DFT results

r²SCAN gives orthorhombic LuLaMgO4 (Aem2, no. 39) (under 2 GPa) a lattice parameter along the a axis of 5.542 Å, a cell length b of 5.384 Å, a length of lattice vector c of 11.86 Å, a D_calc of 7.547 g/cc, an average distance from each atom to its closest neighbor of 2.068 Å and a distance from magnesium to the closest atom in its first coordination shell of 1.950 Å.

r²SCAN predicts that monoclinic Mn7Pd3 (C2/m, no. 12) (remark: doubtful: it relaxed to a cell whose proportions differ from the given one's by over 8%) has an average volume per atom of 15 Å3/atom.

PET-OMat-S (machine-learned potential) predicts that rhombohedral VTiN2 (R-3m, no. 166) ((0001) in-plane biaxial strain of -2.25%) has a strain energy per atom of 14.08 meV per atom and an average in-plane stress (tensile positive) of -11.01 GPa.

r2SCAN+D3(BJ) gives UH2O4 (Cmce) (remark: doubtful) a me* of 4.02 m0.

r2SCAN+rVV10 predicts that tetragonal Hf3SnPb2O9 (P4/mmm, no. 123) has a harmonic mean of the directional hole effective masses of 0.498 m0.

r2SCAN+rVV10 gives trigonal PtReS3Se (P3m1, no. 156) (in the unit cell of TaPtS3Se) an average distance from each atom to its closest neighbor of 2.411 Å and a Re-site bond length averaged over the 6 nearest neighbours of 2.469 Å.

GGA-PBEsol predicts that CrRu8 (I4/mmm) has a bulk modulus K of 333 GPa.

GGA-PBEsol predicts that RuCo2Ni2Si10 (R3m) (-3.6% biaxial strain in the (0001) plane) has an average volume per atom of 13 Å3/atom.